{"formula": "missing oxygen atom in amorphous In-Zn oxide with an In-to-Zn atomic ratio of 5:1", "case": "averaged across samples", "xc": "HISS + transition-state theory with r2SCAN prefactors", "remark": "a learned potential made the glass; not checked against measurements", "log10 D (cm²/s) at 100 °C, E_F at the CBM, with trapping in charge state 0": -18.9, "log10 D (cm²/s) at 200 °C, E_F at the CBM, with trapping in charge state 0": -15.0, "log10 D (cm²/s) at 300 °C, E_F at the CBM, with trapping in charge state 0": -12.5, "log10 D (cm²/s) at 400 °C, E_F at the CBM, with trapping in charge state 0": -10.8}
{"formula": "electron-attachment-induced cleavage of vapor-phase AlH₂Cl into neutral AlH₂ and the atomic chlorine anion", "xc": "PBE0-D3(BJ)//ωB97X-D3(BJ)", "remark": "not checked against measurements", "reaction threshold energy from thermochemistry at 0 K [eV]": 1.48}